According to HISS, H interstitial near the Si(111) interface with Si3N4 (4.1 Å on the Si side of interface 2, coordinated by 2 Si at charge +1 and by 1 Si at charge -1) (remark: one site in one model; the same calculation in HSE06 missed its lab check) has a +1/0 trap level above the silicon valence band edge of 1.10 eV.
At the r²SCAN level, a near-interfacial V_Si center in a SiO2-on-Si(111) stack (d = 4.7 Å into Si from interface 2, 4 bonded Si neighbours) (remark: one site in one model; one charge is only metastable; the same calculation in HSE06 missed its lab check) shows a +1/0 trap level above the silicon valence band edge of -0.21 eV and a -1/-2 trap level above the silicon valence band edge of 1.13 eV.